First-principles data

## bare (0001) face of alpha-phase Al2O3, reaction AlCl3* + NMe3(g) → AlCl3(NMe3)* at a top Al atom (originally bonded to 3 O), 1.37 nm² surface cell
RPBE//r2SCAN+rVV10 results
remark: not checked against measurements; a state may be metastable
ΔE_rxn for the ligand-uptake step: 2.27 eV

## Si(111) surface with H termination, reaction Si(SiH3)4(g) + H* → Si(SiH3)3* + SiH4(g) (exchange with a surface group; the two bonds swap partners) at a surface Si atom, 1.15 nm² surface cell
r2SCAN+rVV10 results
remark: not checked against measurements
E_ads before reaction (negative = bound): -0.33 eV
energy change on going from the separated reactants to the separated products: -0.38 eV
energy of reaction from isolated reactants to adsorbed products, before any product desorbs: -0.46 eV
energy needed to release the adsorbed product into the gas phase: 0.08 eV

## an As dangling bond (backed by two Ga and one In) near the interface of Al2O3 on In0.5Ga0.5As(110), 1.0 Å into the In0.5Ga0.5As from interface 1, the upper (110) face of In0.5Ga0.5As against Al2O3, total charge 0, reaction: As• + H2O → As-OH + H
r2SCAN+rVV10 results
remark: one path at one site in one model; the released atom ends up bonded, not free; an end point may not be fully relaxed; not checked against measurements
formation energy of the final state from the neutral dangling bond and gas-phase H2O: 0.78 eV

## gaseous Ni(CO)2(NCMe), name: (acetonitrile)dicarbonylnickel
r2SCAN-D4//ωB97X-D3(BJ) results
remark: not checked against measurements; the ion may have a lower form
EA (adiabatic): 0.63 eV

## Ga2O3 with an amorphous structure, O atom (bonded to 3 Ga; 2.44 Å from the defect) at interstitial H (charge -1; as H on metal; nearest metals Ga at 1.6 Å, Ga at 1.9 Å, Ga at 2.9 Å, Ga at 3.0 Å and Ga at 3.4 Å)
LAK on r2SCAN geometries results
remark: such values missed their lab check; a learned potential made the glass; usually not the lowest form at this charge; includes a lasting rearrangement of the glass
¹⁷O quadrupolar coupling constant C_Q: 6.00 MHz

## 4H-SiC(0001):OH (1 OH per top Si), band of the bend of OH bonded to Si (mixed with the Si-O stretch of OH bonded to Si; the lower in wavenumber of 2 such; one mode per cell) at the reacting site after the step O-H* + SiMe3(NMe2) → O-SiMe3* + HNMe2, cell area 1.0 nm²
PBEsol results
remark: an idealized termination; the product may have lower forms
vibrational frequency in the harmonic approximation: 894 1/cm

## gaseous SnMe2Br2, name: dibromodimethyltin
binary-encounter-Bethe (BEB) theory on G0W0 levels//ωB97X-D3(BJ) results
remark: this method missed its lab check
maximum total EI cross section: 19.0 Å²

## amorphous oxide of In and Zn in the atomic ratio 1:1, O atom (bonded to 3 In and 1 Zn; 2.69 Å from the defect) at an O vacancy (charge 0; the missing O was bonded to 2 In and 2 Zn; nearest metals In at 1.7 Å, In at 2.0 Å, Zn at 2.1 Å, Zn at 2.5 Å and In at 3.6 Å)
r2SCAN results
remark: not checked against measurements; a learned potential made the glass; with the core hole its sign may differ
ΔE_B(O 1s, initial state) with respect to the pristine-film O average: 0.43 eV
initial-state O 1s core-level binding energy shift relative to the same atom in the defect-free structure: 0.24 eV